DFT results

| compound | case | method | remark | free-energy increase ΔG at 25 °C between the two states identified by ωB97M-V as setting the barrier [kJ/mol] |
|---|---|---|---|---|
| Si–C bond cleavage by aqueous F⁻ in the low-k organosilicate cluster model SiF3-CH3 | 1 further explicit water, etchant at 1 mol/L, associative path | B3LYP-D4/C-PCM | this method missed its lab check; with so few waters the separated reactants lie too high, so the etchant seems too reactive | 146.7 |